Computed values

r²SCAN gives trigonal NiIrSb2 [P-3m1, #164] a total magnetic moment per atom of 0.0 μB/atom. r²SCAN predicts that cubic Na4Pd7Ga6 (211) [Im-3m, #229] has an electron work function of 3.4 eV. r2SCAN+rVV10 gives monoclinic SnF2·H2O [Cm, #8] a total magnetic moment per atom of 0.0 μB/atom. r2SCAN+rVV10 gives tetragonal Mg2Sn7Te10 (001) [P4/mmm, #123] a surface formation energy of 0.3 J/m^2. optB86b-vdW gives tetragonal Nb3Au2 [I4/mmm, #139] a total magnetic moment per atom of 0.0 μB/atom. r2SCAN+U gives monoclinic La2NiHfO6 (11-2) [P2_1/c, #14] a surface formation energy of 1.3 J/m^2. HSE06 predicts that NaInS2 [R-3m] has a computed electronic band gap of 2.8 eV. In the lab, it shows a band gap of 2.3 eV. HSE06 predicts that KSr9Cu9P9 [R3m] has a computed electronic band gap of 0.0 eV. r²SCAN predicts that tetragonal Ru2AlSi2 [I4/mmm, #139] has a volume per atom of 13 Å³/atom. r2SCAN+rVV10 predicts that tetragonal Cs2MgIr8Al5Ge2 [I4/mmm, #139] has a volume per atom of 18 Å³/atom. r2SCAN+rVV10 gives monoclinic TlAlO2(OH)2 [Pc, #7] a total magnetic moment per atom of 0.0 μB/atom. HSE06 gives orthorhombic TlBaI3 [Pnma, #62] a computed electronic band gap of 3.5 eV.